Calculated properties

- Ir2NiGe4, (001) slab, about 11 Å thick (on the ordered crystal's own axes), with Ru for the outermost Ir: LDA work function Φ 4.72 eV
- triclinic In2Al4PSb5 (space group P1), neutral indium vacancy (next to 1 P and 3 Sb), 24-atom cell: HSE06 calculated largest energy gap near the Fermi level 0.580 eV, calculated electronic gap between occupied and empty levels 0.000 eV
- trigonal LaAuAsH (space group P3m1): HSE06 calculated largest energy gap near the Fermi level 0.859 eV, calculated electronic gap between occupied and empty levels 0.859 eV
- tetragonal CrSnO4 (space group I-4m2), neutral chromium-on-tin antisite defect, 30-atom cell: HSE06 DOS within ~0.4 eV of E_F 0.054 states/eV per atom, spin polarization ratio near the Fermi energy 100 %, total magnetization of the cell 12 μB, maximum spin magnetic moment on a single atom 1.990 μB